DFT results

formula & space group & theory & result \\
\hline
NiCuAuIn & F-43m, cubic & r2SCAN & Fermi-level DOS including spin-orbit effects 0.39 per eV per atom \\
La2PtSn3 & Pmm2, orthorhombic & r2SCAN & Fermi-level DOS including spin-orbit effects 0.46 per eV per atom \\
G-phase Ta6Co16Si7 & - & r2SCAN & Fermi-level DOS including spin-orbit effects 0.69 per eV per atom; cohesion energy calculated with SO coupling 5.72 eV/atom \\
LaSnS3 & Pnma, orthorhombic & r2SCAN & Fermi-level DOS including spin-orbit effects 0.30 per eV per atom \\
ScWB4 & Immm, orthorhombic & r2SCAN & Fermi-level DOS including spin-orbit effects 0.27 per eV per atom; cohesion energy calculated with SO coupling 6.72 eV/atom \\
Sc3HfGa4 & Pmma, orthorhombic & r2SCAN & Fermi-level DOS including spin-orbit effects 0.50 per eV per atom \\
NaCeAu2P2 & P-3m1, trigonal & r2SCAN & Fermi-level DOS including spin-orbit effects 0.08 per eV per atom \\
LiBa3Os2O9 & P63/mmc, hexagonal & r2SCAN & Fermi-level DOS including spin-orbit effects 0.32 per eV per atom \\
PdAu6Al2 & C2/m, monoclinic & r2SCAN & Fermi-level DOS including spin-orbit effects 0.26 per eV per atom \\
Y8SiBi5 & I-4, tetragonal & r²SCAN+rVV10 & Fermi-level DOS including spin-orbit effects 0.45 per eV per atom \\
Sc4BiAsTe2 & P2/m & r2SCAN & Fermi-level DOS including spin-orbit effects 0.54 per eV per atom \\
Pd2Te2Se & P21/m & r2SCAN & Fermi-level DOS including spin-orbit effects 0.48 per eV per atom \\
Sr2Pt2Bi3 & C2/m & r²SCAN+rVV10 & Fermi-level DOS including spin-orbit effects 0.57 per eV per atom \\
TiTaFeRu & F-43m, cubic & r2SCAN & Fermi-level DOS including spin-orbit effects 0.44 per eV per atom; cohesion energy calculated with SO coupling 6.11 eV/atom \\
RhPt4B3 & Cc, monoclinic & r2SCAN & Fermi-level DOS including spin-orbit effects 0.31 per eV per atom; cohesion energy calculated with SO coupling 5.78 eV/atom \\
Cs2Gd2Bi2S & I4/mmm, tetragonal & r²SCAN+rVV10 & Fermi-level DOS including spin-orbit effects 0.24 per eV per atom \\
TaNbTe4 & P1, triclinic & r²SCAN+rVV10 & Fermi-level DOS including spin-orbit effects 0.35 per eV per atom \\
MnAu2Sn6 & Immm, orthorhombic & r2SCAN & Fermi-level DOS including spin-orbit effects 0.37 per eV per atom \\
Ta5Ru & C2/m, monoclinic & r2SCAN & Fermi-level DOS including spin-orbit effects 0.69 per eV per atom; cohesion energy calculated with SO coupling 7.51 eV/atom \\
Ta5Ni4As4 & I4/m, tetragonal & r2SCAN & Fermi-level DOS including spin-orbit effects 0.41 per eV per atom \\
La6Sn2NF & Fm-3m, cubic & r²SCAN+rVV10 & Fermi-level DOS including spin-orbit effects 0.92 per eV per atom \\
La4GaTe2Se & P2/m, monoclinic & r²SCAN+rVV10 & Fermi-level DOS including spin-orbit effects 0.50 per eV per atom \\
Ba3Au2Zn4 & C2/m, monoclinic & r2SCAN & Fermi-level DOS including spin-orbit effects 0.59 per eV per atom \\
La2Ag4InSn3 & P-4m2, tetragonal & r2SCAN & Fermi-level DOS including spin-orbit effects 0.36 per eV per atom \\